Calculated properties

Calculations on Al(Me-amd)(C2H5)2 adsorbed on Al/Rh-terminated RhAl(110) (Me-amd: N,N'-dimethylacetamidinate) with rev-vdW-DF2 yield a nearest surface Rh distance from adsorbate Al of 2.50 angstrom, a d_min(Al_ads-Al_surf) of 3.08 angstrom, a nearest surface Al distance from adsorbate N of 2.04 angstrom, a nearest surface Rh distance from adsorbate N of 2.19 angstrom, an intra-adsorbate Al–C bond length of 2.01 angstrom and a d_max(C-C) within the adsorbate of 1.53 angstrom.

With rev-vdW-DF2, we obtain for AlH3(N(CH3)3) adsorbed on Rh(111) a nearest surface Rh distance from adsorbate Al of 2.37 angstrom, a nearest surface Rh distance from adsorbate H of 1.64 angstrom, an intra-adsorbate Al–N bond length of 2.00 angstrom, an intra-adsorbate C–N bond length of 1.49 angstrom and a longest aluminum-hydrogen bond length in the adsorbate of 1.94 angstrom.